Simulation summary

Q: What does DFT (r2SCAN) give for an In atom (bonded to 6 O at 2.12 to 2.33 Å) in amorphous InGaZnO_x (In/Ga/Zn molar ratio 2/1/3) (quenched sample no. 7, free of defects) (remark: such values missed their lab check, which had only other elements; a learned potential made the glass)?
A: The ¹¹⁵In nuclear quadrupole coupling constant (C_Q) is -193 MHz and the η (EFG) is 0.83.

Q: What does ωB97X-D3(BJ) give for the transition state of the gas-phase ligand exchange SiH(CH3)2(N(CH3)2) + BH3 → SiH2(CH3)(N(CH3)2) + BH2CH3 (via the spin-singlet route)?
A: The B-C distance (forming bond) is 1.92 Å and the Mayer bond order of the forming B-C bond is 0.46.

Task: estimate the LAK on r2SCAN geometries result for an O atom (bonded to 2 In and 1 Ga; 2.96 Å from the defect) at an O vacancy (charge 0; the missing O was bonded to 3 In and 1 Zn; nearest metals In at 2.0 Å, In at 2.1 Å, Zn at 2.5 Å, In at 2.7 Å and Zn at 2.9 Å) in amorphous InGaZnO_x (In/Ga/Zn molar ratio 3/1/1) (remark: such values missed their lab check; a learned potential made the glass; it may ionize in a larger cell; the sign means little, as η is near 1).
Answer: ¹⁷O quadrupolar coupling constant C_Q -3.53 MHz

Task: estimate the DFT (r2SCAN) result for an additional lithium atom in the amorphous TeO2 matrix (total charge +1, sample mean over the set of cells) (remark: not checked against measurements; a learned potential made the glass).
Answer: energy barrier to migrate 10 Å from the most stable site 1.00 eV

Task: estimate the transition-state theory with Eckart tunneling on r2SCAN-D4//ωB97X-D3(BJ) result for In(CH3)3 + CH3C(O)OH → In(CH3C(O)O)(CH3)2 + CH4 (protonolysis, gas phase) (remark: the same calculation in ωB97M-V missed its lab check on rates; overstated, as the saddle lies below the reactants).
Answer: log10 of the bimolecular rate constant in cm³/(molecule·s) at 100 °C (high-pressure limit) -9.6, log10 of the bimolecular rate constant in cm³/(molecule·s) at 200 °C (high-pressure limit) -10.3, log10 of the bimolecular rate constant in cm³/(molecule·s) at 300 °C (high-pressure limit) -11.1 and log10 of the bimolecular rate constant in cm³/(molecule·s) at 400 °C (high-pressure limit) -11.6

Q: What does HSE06-D3(BJ)//r2SCAN+rVV10 give for the reaction Si(hfac)2* + Hhfac(g) → Si(hfac)3* + H* (on O) at a top Si atom (originally bonded to 4 O) on amorphous SiO2 with a free OH coverage of 1.4 per nm² (1.45 nm² surface cell) (remark: not checked against measurements; a state is an ion pair, not a neutral adsorbed molecule; a state may be metastable; another Si also takes a fifth neighbour, which the equation doesn't show; crowded by its periodic images; one patch of a glass that a learned potential made; the site is in a strained three-membered ring; the surface is metastable, as it has a lower form)?
A: The energy change on ligand uptake is -0.56 eV.

Q: What does HSE06 on r2SCAN geometries give for a Ga atom (bonded to 5 O at 1.87 to 2.11 Å) in amorphous In-Ga-O with In:Ga = 1:5 (quenched sample no. 6, free of defects) (remark: such values missed their lab check; a learned potential made the glass)?
A: The gallium-71 quadrupolar coupling C_Q is 13.5 MHz.

Q: What does r2SCAN+rVV10 give for an isolated Fe adatom on Au(100)?
A: The shortest interatomic distance to Au at the top of the lowest hopping barrier is 2.46 Å, the height h at the TS of the most favorable hop, above the top atom of the clean surface is 1.83 Å, the Bader charge at the transition state for the most favourable hop is 0.63 e and the magnitude of the adatom's Hirshfeld spin moment at the transition state of the lowest-barrier hop is 3.58 μB.

Task: estimate the rev-vdW-DF2 result for a single indium adatom on the germanium (100)-(2×1) surface with one hydrogen atom bonded to every dimer atom (remark: the same calculation in r2SCAN+rVV10 missed its lab check on barriers).
Answer: adatom migration barrier for hopping in the most favorable direction 0.211 eV and activation energy for surface diffusion by hopping, second-lowest-barrier direction 0.380 eV

Q: What does HISS give for a Si dangling bond (backed by two Si and one O) near the interface of HfO2 on Si(001) (0.4 Å into the Si from interface 1, the upper (001) face of Si against HfO2, total charge 0, reaction: Si-F + H2O → Si-OH + HF) (remark: one path at one site in one model; an end point may not be fully relaxed; not checked against measurements)?
A: The E(initial) w.r.t. isolated passivated site (q = 0) + gas-phase H2O is -0.01 eV and the energy of the reaction end point, taking the isolated charge-neutral passivated site plus H2O(g) as zero is 0.77 eV.

Q: What does r2SCAN-D4//ωB97X-D3(BJ) give for the gas-phase ligand exchange Nb((CH3)3CN)(N(CH3)2)3 + Si2H6 → NbH((CH3)3CN)(N(CH3)2)2 + CH3N(CH3)SiH2SiH3 (remark: not checked against measurements)?
A: The enthalpy of reaction at 298 K is 53.3 kJ mol⁻¹.

Q: What does hybrid DFT (HSE06) give for the As_Ga defect near the HfO2-on-GaAs(110) interface (interface 2 (lower GaAs (110) vs HfO2), 7.1 Å into GaAs, site with 4 As bonds) (remark: one site in one model)?
A: The net spin polarization N↑ − N↓ in charge state +2 is 0.00 μB, the shortest interatomic distance from the As atom to a bonded neighbor, As, charge state +2 is 2.460 Å and the intrinsic atomic orbital (IAO) partial charge of As in charge state +2 is 0.30 e.

Q: What does r2SCAN+rVV10 give for the band of the Si-C stretch of CH bonded to C and Si (mixed with the motion of the slab's own bonds; 2 modes per cell) at the reacting site after the step C2H2(g) → C2H2* (at the two atoms of one dimer (bare Si and bare Si)) on otherwise H-covered 3C-SiC(001)-2×1 (1.5 nm² cell) (remark: not checked against measurements; the product may have lower forms)?
A: The I_IR per cell (E ⊥ surface) is 10 km/mol.

Q: What does LC-ωPBE-D3(BJ)/SMD//B3LYP-D4 give for the aqueous etch step in which HF2⁻ breaks the Si-O bond of the Si(CH2Cl)(CH3)2-OSiH3 cluster (a model for a silylated oxide or low-k layer) (associative attack at 1 molar etchant, with 3 more water molecules included explicitly) (remark: this method missed its lab check)?
A: The ΔG_RC relative to isolated reactants (T = 25 °C) is 31.4 kJ mol⁻¹, the free energy of activation from the separated reactants to the first transition state at 25 °C (Si–F bond formation with 2 hydrogen transfers) is 82.9 kJ mol⁻¹, the relative Gibbs energy of the intermediate adduct (25 °C, separated reactants taken as zero) is 79.4 kJ mol⁻¹ and the free energy of the product complex with respect to the isolated reactants at 25 °C is 38.4 kJ mol⁻¹.

Task: estimate the HSE06 on r2SCAN geometries result for an O atom (bonded to 3 In and 1 Ga; 2.57 Å from the defect) at an O vacancy (charge 0; the missing O was bonded to 2 In and 1 Ga; nearest metals Ga at 1.5 Å, In at 1.9 Å, In at 2.4 Å, In at 3.2 Å and Ga at 3.3 Å) in amorphous In-Ga-O with In:Ga = 2:1 (remark: such values missed their lab check; a learned potential made the glass; the sign means little, as η is near 1).
Answer: ¹⁷O quadrupolar coupling constant C_Q 1.86 MHz

Q: What does DFT-PBEsol give for 6-atom Sb cluster on the Pt(111) surface (non-reacted adsorption configuration) (remark: the same calculation in r2SCAN+rVV10 missed its lab check; a larger cell may hold a lower, longer shape)?
A: The energy change on going from the flat-lying to the heaped or upright form is 4.53 eV.